Computed values

When Al6Yb2SrBa6O18 (Pnnm) is calculated with r2SCAN, the phonon MFP at 50% of cumulative κ_L at 600 K from the Boltzmann transport equation with r2SCAN is 4.4 nm and the r2SCAN BTE 4ph share of heat-carrying phonon scattering at T = 600 K is 19.0 %.